Calculated properties

| Crystal | System | Method | Remark | Molecular adsorption energy (negative if bound) [eV] |
|---|---|---|---|---|
| amorphous SiO2 with 4.1 OH/nm² | MoCl5 adsorbed on a full inhibitor layer of 1,3-diisopropylimidazol-2-ylidene (bound by IiPr + H* → C9H17N2*; 0.7 per nm²), 1.45 nm² of surface per supercell | HSE06-D3(BJ)//r2SCAN+rVV10 | not checked against measurements; includes a rearrangement of the surface; one patch of a glass that a learned potential made; the slab has a lower form | -2.32 |